a film of monoclinic MgMoO4(110) on cubic InP(110) was studied in r2SCAN+rVV10, where its work of separation equals 0.35 J/m², its shortest distance across equals 2.31 Å and its interface dipole equals -0.44 eV. P-4m2 AlGaAs2(112) [zincblende (110)] on Pbcn CaNb2O6(100) was studied in r2SCAN+rVV10, where its work of separation equals 0.64 J/m², its shortest distance across equals 1.78 Å and its interface dipole equals 2.60 eV. the interface between Pd(001) and MgGa2O4(001) was studied in r2SCAN+rVV10 (remark: this method failed a lab check: a work of adhesion's change between two substrates), where its work of separation equals 1.14 J/m², its work of adhesion (at most twice the metal's surface energy) equals 1.14 J/m² and its contact angle equals 117 degrees. Within r2SCAN+rVV10, a film of chalcopyrite ZnSnSb2(100) on tetragonal CaO2(001) is found to have a work of separation of 0.80 J/m², a shortest distance across of 1.86 Å and an interface dipole of -0.93 eV. Within r2SCAN+rVV10, a film of rhombohedral Ba3W2O9(01-12) on orthorhombic Ca2Si(011) is found to have a work of separation of 0.83 J/m², a shortest distance across of 2.15 Å and an interface dipole of 0.55 eV. a film of CsCl-type SmRh(100) on tetragonal Ba4Sb2O(001) was studied in r2SCAN+rVV10 (remark: this method failed a lab check: work of separation), where its work of separation equals 1.73 J/m². a film of rhombohedral RbErO2(0001) on orthorhombic GeSe(100) was studied in r2SCAN+rVV10, where its work of separation equals 0.27 J/m², its shortest distance across equals 3.63 Å and its interface dipole equals -2.45 eV. I4mm BaSrTi2O6(110) [perovskite (100)] on Fm-3m Ba2MgWO6(100) was studied in r2SCAN+rVV10, where its work of separation equals 2.91 J/m², its shortest distance across equals 1.86 Å and its interface dipole equals 2.63 eV. a film of TiSi2(001) [Fddd] on cubic Cs2PbCl6(111) was studied in r2SCAN+rVV10 (remark: this method failed a lab check: work of separation), where its work of separation equals 1.77 J/m². a film of α-Pa(101) on hexagonal Pt2Si3(0001) was studied in r2SCAN+rVV10, where its work of separation equals 3.47 J/m², its shortest distance across equals 2.82 Å and its contact potential equals -0.82 eV. Within r2SCAN+rVV10, a film of SiC(100) [F-43m] on tetragonal AuI(001) is found to have a work of separation of 1.39 J/m², a shortest distance across of 2.25 Å and an interface dipole of -0.20 eV. Within r2SCAN+rVV10, a film of cubic HfN(100) on MAX-phase Zr2InN(0001) is found to have a work of separation of 2.52 J/m², a shortest distance across of 2.39 Å and a contact potential of -2.36 eV. a film of tetragonal CdAs2(100) on cubic GaN(110) was studied in r2SCAN+rVV10, where its work of separation equals 1.00 J/m², its shortest distance across equals 2.20 Å and its interface dipole equals -0.40 eV. a film of cubic TmAu(110) on cubic BAs(110) was studied in r2SCAN+rVV10 (remark: this method failed a lab check: work of separation), where its work of separation equals 2.34 J/m². Fm-3m NiSi2(111) on Fm-3m Pd(111) was studied in r2SCAN+rVV10, where its work of separation equals 4.11 J/m², its shortest distance across equals 2.22 Å and its contact potential equals -0.74 eV. I41/amd Mo2N(001) on Pm-3m TaIr3(100) was studied in r2SCAN+rVV10, where its work of separation equals 4.71 J/m², its shortest distance across equals 2.16 Å and its contact potential equals -1.43 eV. Within r2SCAN+rVV10, a film of bcc Ta(110) on cubic BaMoO3(110) is found to have a work of separation of 2.75 J/m², a shortest distance across of 2.05 Å and a contact potential of 1.49 eV. Within r2SCAN+rVV10, a film of bcc Nb(110) on orthorhombic Si2N2O(110) (remark: this method failed a lab check: work of separation) is found to have a work of separation of 2.68 J/m². Within r2SCAN+rVV10, a film of rhombohedral MgPdF6(01-12) on HfO2(010) [Pbca] is found to have a work of separation of 1.43 J/m², a shortest distance across of 2.01 Å and an interface dipole of 0.70 eV. P-6m2 NbN(10-10) on F-43m ZnSe(110) was studied in r2SCAN+rVV10 (remark: this method failed a lab check: work of separation), where its work of separation equals 0.35 J/m². a film of hexagonal Ti2GaC(0001) on body-centered tetragonal In(101) was studied in r2SCAN+rVV10, where its work of separation equals 2.97 J/m², its shortest distance across equals 2.83 Å and its contact potential equals 0.71 eV. Within r2SCAN+rVV10, a film of cubic Cu3NbSe4(110) on cubic CdS(110) is found to have a work of separation of 0.70 J/m², a shortest distance across of 2.19 Å and an interface dipole of -0.15 eV. a film of cubic Mo3Ga(100) on cubic NdSe(100) was studied in r2SCAN+rVV10, where its work of separation equals 1.92 J/m², its shortest distance across equals 2.61 Å and its contact potential equals 1.63 eV. Within r2SCAN+rVV10, Im-3m Mo(100) on I-42d CuAlTe2(001) (remark: this method failed a lab check: work of separation) is found to have a work of separation of 2.49 J/m².